Compound  System  Theory  Remark  ⁷¹Ga NMR quadrupolar coupling parameter C_Q [MHz]  Asymmetry parameter of the nuclear quadrupole interaction
InGaZnO4 (amorphous)  Ga atom (bonded to 4 O; to 5 O without the defect; 3.53 Å from the defect) at an O vacancy holding two H (charge +2; as one H on metal and a hydroxyl; the missing O was bonded to 3 In and 1 Zn; nearest metals Zn at 1.7 Å, In at 2.2 Å, In at 2.3 Å, In at 2.5 Å and Zn at 3.0 Å)  r2SCAN  such values missed their lab check; a learned potential made the glass; the sign means little, as η is near 1  -8.7  0.96